Task: estimate the GGA-PBEsol result for Zn₂GeSiAs₄ (I4̄2m, tetragonal).
Answer: compression modulus 71 GPa

Q: What does SevenNet-l3i5 (machine-learned potential) give for Y₆SbO₁₂ (R3̄, rhombohedral)?
A: The compression modulus is 142 GPa.